{"formula": "one Ni atom on free-standing pristine monolayer GaS", "case": "at its deepest site", "xc": "r²SCAN+rVV10", "distance from the sheet's mid-plane [Å]": 0.00, "Bader charge of Ni [e]": -0.08, "Hirshfeld moment of Ni [μB]": 0.00, "net spin moment [μB]": 0, "shortest Ni-S distance [Å]": 2.28, "shortest Ni-Ga distance [Å]": 2.48}
{"formula": "K adatom on suspended graphene with a double vacancy in which 4 of the edge carbons are substituted by N", "case": "where it lands", "xc": "r²SCAN+rVV10", "remark": "this method missed its lab check", "distance from the sheet's mid-plane [Å]": 1.84}
{"formula": "one Cr atom on free-standing graphene with a Stone-Wales defect", "case": "at the transition state for passing through", "xc": "r²SCAN+rVV10", "remark": "the atom heals the defect", "distance from the sheet's mid-plane [Å]": 0.77, "Bader charge of Cr [e]": 1.20, "Hirshfeld moment of Cr [μB]": 3.02, "net spin moment [μB]": 2, "shortest Cr-C distance [Å]": 1.89, "deformation energy of the sheet [eV]": 7.74}
{"formula": "one Sn atom on a free-standing pristine WSe2 monolayer with the trigonal prismatic 1H structure", "case": "at the transition state for passing through", "xc": "r²SCAN+rVV10", "distance from the sheet's mid-plane [Å]": 0.87, "Bader charge of Sn [e]": 0.71, "Hirshfeld moment of Sn [μB]": 0.00, "net spin moment [μB]": 0, "shortest Sn-Se distance [Å]": 2.43, "shortest Sn-W distance [Å]": 2.54}